First-principles data

Q: What does r²SCAN give for TaNb3N4 (space group Pm)?
A: The density of states within about 0.2 eV of the Fermi level is 0.271 states/eV per atom.

Q: What does LDA give for orthorhombic ordered W$_{0.5}$Mo$_{0.5}$Pt (space group Pmm2)?
A: The density of states within about 0.2 eV of the Fermi level is 0.687 states/eV per atom and the mean Fermi velocity is 3.738 10⁵ m/s.